Simulation summary

Within HSE06-D3(BJ) on r2SCAN+rVV10 geometries, a bilayer of GaSe-type GaInS2 (S-Ga-In-S from the bottom) on PtSe2 midway between AbC AccA and AbC BaaB stacking (sites lettered from the bottom, anions in capitals, strained to a common lattice) (remark: not checked against measurements) is found to have a ΔV (top vacuum − bottom vacuum) of -357.5 mV.
Within HSE06 ΔSCF, an O atom (bonded to 2 Si at 1.63 to 1.64 Å with an angle of 134°; 4.0 Å from the defect's centre; 2.6 Å into the amorphous SiO2 from the interface) at an O vacancy (charge 0; 5.6 Å into the amorphous SiO2 from the interface) in a stack of SiO2 on Si0.5Ge0.5(001) strained to Si (remark: atoms' shifts narrowly missed their lab check; one small model of the interface; the alloy is an ordered stand-in) is found to have an O 1s core-level shift relative to the same atom in the defect-free structure of 0.05 eV.
Within HISS, an oxygen monovacancy neighboring an interstitial hydrogen atom in ordered Hf$_{0.5}$Zr$_{0.5}$O$_{2}$ (space group Pc) (O position, neighbour shell 2 Hf + 1 Zr averaging 2.11 Å, spin moment 0 μB at q = +3, 1 μB at q = +2) (remark: one charge is never the lowest (negative U); the pair isn't bound at some charges; the host also self-traps holes; such barriers missed their lab check, and real ones can be far lower) is found to have a classical hole trapping barrier from configuration-coordinate potential energy curves, defect charge +2 before capture of 2.26 eV and a ΔE$_{b}$ for h⁺ capture (Marcus), initial charge state +2 of 1.83 eV.
An O atom (bonded to 3 In and 1 Zn; 2.89 Å from the defect) at an O vacancy holding one H (charge -1; as H on metal; the missing O was bonded to 3 In; nearest metals In at 1.7 Å, In at 2.3 Å, In at 2.5 Å, In at 3.0 Å and In at 3.0 Å) in a-InZnO (In:Zn = 2:1) was studied in r2SCAN meta-GGA (remark: such values missed their lab check; a learned potential made the glass; the structure isn't a minimum in HSE06; it may ionize in a larger cell; metals trap two of the electrons, and in HSE06 such forms are almost never as stable as charge +1), where its ¹⁷O quadrupole coupling C_Q (eQV_zz/h) equals -3.16 MHz and its η$_{Q}$ equals 0.85.
Within r2SCAN on r2SCAN+rVV10 geometries, reacted BCl3 (split into BCl2 (on O) and CH3Cl (with CH3 from the slab, with no bond to the surface)) on α-cristobalite SiO$_{2}$(101) slab carrying 4.9 OCH$_{3}$ per nm² of surface (at a coverage of 0.61/nm²) (remark: other products may be lower) is found to have a ΔE$_{vac}$ (adsorbate-covered minus adsorbate-free surface) of 0.39 eV.
Within r2SCAN-D4//ωB97X-D3(BJ), the gas-phase dissociative electron attachment e⁻ + Cr(CO)4(CNMe) → Cr(CO)3(CNMe)⁻ + CO (CNMe: methyl isocyanide) (remark: not checked against measurements) is found to have a thermodynamic energy threshold E$_{thr}$ at 0 K of 0.24 eV.
vanadium-doped SiGe (F-43m) with a dopant concentration of 7.3×10²⁰ atoms/cm³ (3.12% of the silicon replaced) (ordered alloy, periodically repeated neutral dopants, lattice constants fixed at the undoped r2SCAN values, no SOC) was studied in TASK on r2SCAN geometries (remark: not checked against measurements), where its distance of E$_{F}$ below the VB edge (undoped host, equal number of holes, jellium countercharge) equals 0.329 eV.
Within DD-r2SCAN, a substitutional germanium impurity neighboring an interstitial nitrogen atom in diamond cubic silicon (spin magnetic moments of 1 and 0 μB in charge states 0 and -1, respectively, metastable in charge state -1) is found to have a ΔQ in the one-dimensional configuration coordinate diagram (0/-1) of 2.43 amu^½ Å and a largest atomic displacement between the 0 and -1 charge states of 0.29 Å.